Calculated properties

[r2SCAN, from the optical spectrum] Nb2LaRb2O7 (Cmcm): ħω_p (Drude) = 2.38 eV